Calculations on Ru-99 Mossbauer data on CaRuAl<sub>11</sub> (space group C2/m) with r2SCAN yield a δ(Ru) relative to metallic Ru of -0.41 mm/s, an e²qQ for Ru of 0.07 mm/s, an electric field gradient V<sub>zz</sub> at Ru of 0.91 ×10²¹ V/m² and an asymmetry parameter η of the Ru EFG tensor of 0.89.